HSEsol predicts that ThAg2Rb2S4 (space group C2/m, monoclinic) has a theoretical band gap of 2.32 eV.